First-principles data

Task: estimate the PET-OMat-S (machine-learned potential) result for a Ti-on-Ca substitution (Ti_Ca) in CaMgY2Au4 intermetallic (space group No. 166) (sublattice concentration 1/4).
Answer: ΔE_sub 1.02 eV

Q: What does DFT (LDA) give for an Ag-on-Hg substitution (Ag_Hg) (site 2 of 2) in ordered Hg0.6Zn0.4Te (space group No. 5) (sublattice concentration 1/9) (remark: doubtful: it includes the strain energy of another functional's geometry)?
A: The ΔE_sub is 0.61 eV.

Task: estimate the DFT-r2SCAN result for Cu substituting for Ni in TiNiSb (space group F-43m) (1 in 8).
Answer: ΔE_sub 1.51 eV

Task: estimate the vdW-DF3-opt2 result for an In-on-Ga substitution (In_Ga) in AgGaSTe (space group No. 9) (sublattice concentration 1/8) (remark: doubtful: it includes the strain energy of another functional's geometry).
Answer: ΔE_sub 0.19 eV

Q: What does PET-MAD-S 1.6 (machine-learned potential) give for Pb substituting for Al in hcp Al (space group P63/mmc) (1 in 48)?
A: The ΔE_sub is 1.48 eV.

Q: What does MACE-MPA-0 (machine-learned potential) give for S substituting for As (site 2 of 2) in In5P2As3 (space group F222) (1 in 9)?
A: The ΔE_sub is -0.22 eV.

Task: estimate the PET-OMat-S (machine-learned potential) result for a Ge-on-Si substitution (Ge_Si) (site 1 of 2) in hafnium molybdenum platinum silicide Hf2MoPtSi2 (space group No. 26) (sublattice concentration 1/8).
Answer: ΔE_sub 0.54 eV

Q: What does DFT-r2SCAN give for Se substituting for Te (next to 1 Ac, 3 Na and 2 Sb) in Na2AcSbTe4 (space group P2/m) (1 in 16)?
A: The ΔE_sub is -0.32 eV.

Task: estimate the SevenNet-0 (machine-learned potential) result for a Se-on-O substitution (Se_O) (next to 2 Nb) in tetragonal perovskite KNbO3 (sublattice concentration 1/24).
Answer: ΔE_sub 4.34 eV

Task: estimate the DFT-PBEsol result for Zn substituting for B (site 1 of 2) in Cd2B2O5 (space group P-1) (1 in 8).
Answer: ΔE_sub 5.25 eV

Task: estimate the r2SCAN+rVV10 result for a P-on-O substitution (P_O) (next to 2 Pb) in potassium lead oxide K2PbO3 (space group No. 36) (sublattice concentration 1/18) (remark: doubtful: it includes the strain energy of another functional's geometry).
Answer: ΔE_sub 4.32 eV

Q: What does MACE-MPA-0 (machine-learned potential) give for a Mg-on-Cd substitution (Mg_Cd) in CdHg2STe2 (space group No. 8) (sublattice concentration 1/6)?
A: The ΔE_sub is -1.15 eV.

Q: What does DFT (LDA) give for a Sn-on-Bi substitution (Sn_Bi) (site 2 of 2) in strontium bismuth zirconium oxide SrBi2ZrO6 (space group No. 146) (sublattice concentration 1/8) (remark: doubtful: it includes the strain energy of another functional's geometry)?
A: The ΔE_sub is 0.49 eV.

Q: What does DFT-r2SCAN give for W substituting for Ti in MoSi2-type Ti2Pd (space group I4/mmm) (1 in 18) (remark: doubtful)?
A: The ΔE_sub is 1.30 eV.

Q: What does WC give for N substituting for C (site 2 of 2) in TiMoC (space group R3m) (1 in 8) (remark: doubtful: it includes the strain energy of another functional's geometry)?
A: The ΔE_sub is -1.80 eV.

Q: What does DFT-HSE06 give for a Na-on-Mo substitution (Na_Mo) in Mo2GaC MAX phase (sublattice concentration 1/16)?
A: The ΔE_sub is 1.33 eV.

Q: What does DFT-r2SCAN give for a Co-on-Ta substitution (Co_Ta) in Ta2AlC MAX phase (sublattice concentration 1/16)?
A: The ΔE_sub is 2.49 eV.

Task: estimate the SOGGA result for an Al-on-Zn substitution (Al_Zn) (5-fold site) in calcium palladium zinc germanide CaPdZn2Ge (space group No. 5) (sublattice concentration 1/10) (remark: doubtful: it includes the strain energy of another functional's geometry).
Answer: ΔE_sub -0.37 eV

Q: What does DFT-HSE06 give for Co substituting for Ni in Zr5NiSb3 (space group P63/mcm) (1 in 4)?
A: The ΔE_sub is 0.88 eV.

Q: What does vdW-DF-C09 give for a Hg-on-Cd substitution (Hg_Cd) in yttrium cadmium germanide Y2CdGe2 (space group No. 127) (sublattice concentration 1/6) (remark: doubtful: it includes the strain energy of another functional's geometry)?
A: The ΔE_sub is -0.25 eV.

Task: estimate the DFT-r2SCAN result for a Hg-on-In substitution (Hg_In) (site 1 of 4) in In4Al3PAs6 (space group No. 160) (sublattice concentration 1/12).
Answer: ΔE_sub 1.57 eV

Task: estimate the PET-OMat-S (machine-learned potential) result for a Br-on-Cl substitution (Br_Cl) in SrH12O6Cl2 (space group No. 150) (sublattice concentration 1/4).
Answer: ΔE_sub 0.52 eV

Task: estimate the r2SCAN+rVV10 result for Ge substituting for Al in Sc2Cu4Ga3Al (space group P-4m2) (1 in 4) (remark: doubtful: it includes the strain energy of another functional's geometry).
Answer: ΔE_sub 0.16 eV

Q: What does DFT-r2SCAN give for a Ge-on-In substitution (Ge_In) in MgTiPdIn intermetallic (space group No. 99) (sublattice concentration 1/8)?
A: The ΔE_sub is 0.03 eV.

Q: What does DFT (LDA) give for a Re-on-Cu substitution (Re_Cu) in CuSiO3 (space group No. 11) (sublattice concentration 1/6) (remark: not the ground state; doubtful: it includes the strain energy of another functional's geometry)?
A: The ΔE_sub is 1.26 eV.

Task: estimate the DFT-HSE06 result for a Se-on-O substitution (Se_O) (site 1 of 4) in Sr2GeO4 (space group No. 14) (sublattice concentration 1/16).
Answer: ΔE_sub 3.22 eV

Task: estimate the PET-MAD-S 1.6 (machine-learned potential) result for a Mg-on-Ag substitution (Mg_Ag) in strontium scandium silver telluride SrScAgTe3 (space group No. 11) (sublattice concentration 1/4).
Answer: ΔE_sub -1.08 eV

Q: What does DFT-PBEsol give for an In-on-Al substitution (In_Al) in zirconium niobium aluminum carbide ZrNbAlC (space group No. 186) (sublattice concentration 1/8)?
A: The ΔE_sub is 0.09 eV.

Task: estimate the PET-OMat-S+D3(BJ) (machine-learned potential) result for S substituting for P (6-fold site) in CsRbAuP (space group Amm2) (1 in 8).
Answer: ΔE_sub -0.87 eV

Q: What does DFT-PBEsol give for a Co-on-Ca substitution (Co_Ca) in ilmenite-type CaSnO3 (sublattice concentration 1/8)?
A: The ΔE_sub is 6.06 eV.

Q: What does DFT-PBEsol give for an As-on-Sb substitution (As_Sb) in InGa3P3Sb (space group No. 25) (sublattice concentration 1/4)?
A: The ΔE_sub is -0.59 eV.

Q: What does DFT (LDA) give for a B-on-O substitution (B_O) in Ti6CO2 (space group No. 162) (sublattice concentration 1/6) (remark: doubtful: it includes the strain energy of another functional's geometry)?
A: The ΔE_sub is 5.82 eV.